Compound & Space group & System & Method & Result \\
\hline
C6H16Ga2Cl4N2 & P-1 & with the lattice vectors of C6H16Al2Cl4N2 & sX-LDA & computed direct band gap 5.930 eV \\
BaPb2Te3 (barium lead telluride) & P-3m1 & +1% biaxial (0001) strain at constant perpendicular cell length & hybrid DFT (HSE06) & computed direct band gap 1.794 eV; optical transition energy (median) 3.532 eV \\
SnSiN2 & Ima2 & at 10 GPa & GW (G0W0 from r²SCAN) & computed direct band gap 1.862 eV \\
HgAg2SiSTe3 & Cm & - & mBJ & computed direct band gap 0.970 eV \\
SbO2IF8 & P21/c & at 4 GPa & HSE06+D3(BJ) & computed direct band gap 4.963 eV \\
Al3Ga2As4Sb & Imm2 & - & LAK & computed direct band gap 1.335 eV \\
Al2ZnMg3P2N8 & P1 & - & r²SCANh & computed direct band gap 4.496 eV \\
BaSr3SeTe3 & Amm2 & -1% biaxial strain in the (010) plane & TPSSh & computed direct band gap 2.290 eV \\